WC gives CsRbInBr₅ (Pmmm) (remark: doubtful: it includes the strain energy of another functional's geometry) an energy of mixing from Cs2InBr5 and Rb2InBr5 in the P4/mmm structure of 0.050 meV/atom.